[r2SCAN+rVV10] MgCl2 (10-14), ligand transfer Cl* + Hhfac → hfac* + HCl, which hands hfac to a top Mg atom (originally bonded to 5 Cl), cell area 1.56 nm² (remark: the saddle may be that of another motion): O-Mg distance at the transition state (a bond that the reaction forms) = 2.01 Å, H-Cl distance at the transition state (a bond that the reaction forms) = 1.29 Å, H-O distance at the transition state (a bond that the reaction breaks) = 3.05 Å, Cl-Mg distance at the transition state (a bond that the reaction breaks, shorter of two) = 2.64 Å, Cl-Mg distance at the transition state (a bond that the reaction breaks, longer of two) = 3.67 Å, lower bound on the transition state's imaginary frequency = 123 cm-1